Calculated properties

non-crystalline Y0.1818Si0.1818O0.6364 was studied in r2SCAN+rVV10 (remark: a learned potential made the glass), where its harmonic lattice specific heat CV at 100 K equals 0.218 J/g·K, its harmonic lattice specific heat CV at 150 K equals 0.331 J/g·K, its harmonic lattice specific heat CV at 200 K equals 0.420 J/g·K, its harmonic lattice specific heat CV at 250 K equals 0.488 J/g·K, its harmonic lattice specific heat CV at 300 K equals 0.543 J/g·K and its harmonic lattice specific heat CV at 400 K equals 0.620 J/g·K.

amorphous Ge50Sb15Sn5Te30 was studied in r2SCAN+rVV10 (remark: a learned potential made the glass), where its harmonic lattice specific heat CV at 100 K equals 0.188 J/g·K, its harmonic lattice specific heat CV at 150 K equals 0.218 J/g·K, its harmonic lattice specific heat CV at 200 K equals 0.232 J/g·K, its harmonic lattice specific heat CV at 250 K equals 0.239 J/g·K, its harmonic lattice specific heat CV at 300 K equals 0.243 J/g·K and its harmonic lattice specific heat CV at 400 K equals 0.247 J/g·K.

amorphous Sn63Zn20Al17 oxide was studied in r2SCAN+rVV10 (remark: a learned potential made the glass), where its harmonic lattice specific heat CV at 500 K equals 0.499 J/g·K and its harmonic lattice specific heat CV at 600 K equals 0.516 J/g·K.

a-W71Al29 was studied in r2SCAN meta-GGA (remark: a learned potential made the glass; some cells are partly ordered), where its harmonic lattice specific heat CV at 500 K equals 0.175 J/g·K and its harmonic lattice specific heat CV at 600 K equals 0.177 J/g·K.

Within r2SCAN+rVV10, amorphous Ge35Sb24Te29S12 (remark: a learned potential made the glass) is found to have a harmonic lattice specific heat CV at 500 K of 0.257 J/g·K and a harmonic lattice specific heat CV at 600 K of 0.258 J/g·K.

Within r2SCAN+rVV10, non-crystalline Nb2O5-TiO2-Ta2O5 (34.7 mol% TiO2 and 10.7 mol% Ta2O5, balance Nb2O5) (remark: a learned potential made the glass) is found to have a harmonic lattice specific heat CV at 100 K of 0.193 J/g·K, a harmonic lattice specific heat CV at 150 K of 0.292 J/g·K, a harmonic lattice specific heat CV at 200 K of 0.368 J/g·K, a harmonic lattice specific heat CV at 250 K of 0.426 J/g·K, a harmonic lattice specific heat CV at 300 K of 0.469 J/g·K and a harmonic lattice specific heat CV at 400 K of 0.526 J/g·K.

non-crystalline Al2O3-BaO (48.5 mol% BaO, balance Al2O3) was studied in r2SCAN+rVV10 (remark: a learned potential made the glass), where its harmonic lattice specific heat CV at 500 K equals 0.600 J/g·K and its harmonic lattice specific heat CV at 600 K equals 0.626 J/g·K.

Within r2SCAN meta-GGA, amorphous Fe63P18Si14B5 (remark: a learned potential made the glass) is found to have a harmonic lattice specific heat CV at 500 K of 0.524 J/g·K and a harmonic lattice specific heat CV at 600 K of 0.532 J/g·K.

Within r2SCAN meta-GGA, amorphous Fe71B22C7 (remark: a learned potential made the glass) is found to have a harmonic lattice specific heat CV at 500 K of 0.541 J/g·K and a harmonic lattice specific heat CV at 600 K of 0.553 J/g·K.

non-crystalline Te52Ge30In18 was studied in r2SCAN+rVV10 (remark: a learned potential made the glass), where its harmonic lattice specific heat CV at 100 K equals 0.184 J/g·K, its harmonic lattice specific heat CV at 150 K equals 0.206 J/g·K, its harmonic lattice specific heat CV at 200 K equals 0.216 J/g·K, its harmonic lattice specific heat CV at 250 K equals 0.220 J/g·K, its harmonic lattice specific heat CV at 300 K equals 0.223 J/g·K and its harmonic lattice specific heat CV at 400 K equals 0.226 J/g·K.

non-crystalline ZnO-In2O3-SiO2-HfO2 (29.9 mol% SiO2, 14.9 mol% In2O3 and 14.9 mol% HfO2, balance ZnO) was studied in r2SCAN+rVV10 (remark: a learned potential made the glass), where its harmonic lattice specific heat CV at 100 K equals 0.188 J/g·K, its harmonic lattice specific heat CV at 150 K equals 0.273 J/g·K, its harmonic lattice specific heat CV at 200 K equals 0.338 J/g·K, its harmonic lattice specific heat CV at 250 K equals 0.388 J/g·K, its harmonic lattice specific heat CV at 300 K equals 0.426 J/g·K and its harmonic lattice specific heat CV at 400 K equals 0.478 J/g·K.

non-crystalline In2O3-Al2O3-WO3-ZnO (20.7 mol% Al2O3, 19.8 mol% WO3 and 14.9 mol% ZnO, balance In2O3) was studied in r2SCAN+rVV10 (remark: a learned potential made the glass), where its harmonic lattice specific heat CV at 500 K equals 0.474 J/g·K and its harmonic lattice specific heat CV at 600 K equals 0.491 J/g·K.

Within r2SCAN+rVV10, amorphous Si50Al25P25 oxide (remark: a learned potential made the glass) is found to have a harmonic lattice specific heat CV at 500 K of 0.970 J/g·K and a harmonic lattice specific heat CV at 600 K of 1.03 J/g·K.

Within r2SCAN+rVV10, non-crystalline Se67S27In6 (remark: a learned potential made the glass) is found to have a harmonic lattice specific heat CV at 100 K of 0.246 J/g·K, a harmonic lattice specific heat CV at 150 K of 0.293 J/g·K, a harmonic lattice specific heat CV at 200 K of 0.318 J/g·K, a harmonic lattice specific heat CV at 250 K of 0.332 J/g·K, a harmonic lattice specific heat CV at 300 K of 0.341 J/g·K and a harmonic lattice specific heat CV at 400 K of 0.351 J/g·K.

a-Co79P11Nb10 was studied in r2SCAN meta-GGA (remark: a learned potential made the glass), where its harmonic lattice specific heat CV at 500 K equals 0.407 J/g·K and its harmonic lattice specific heat CV at 600 K equals 0.411 J/g·K.

Within r2SCAN meta-GGA, a-Fe55P20Hf17B8 (remark: a learned potential made the glass) is found to have a harmonic lattice specific heat CV at 100 K of 0.186 J/g·K, a harmonic lattice specific heat CV at 150 K of 0.251 J/g·K, a harmonic lattice specific heat CV at 200 K of 0.288 J/g·K, a harmonic lattice specific heat CV at 250 K of 0.311 J/g·K, a harmonic lattice specific heat CV at 300 K of 0.325 J/g·K and a harmonic lattice specific heat CV at 400 K of 0.341 J/g·K.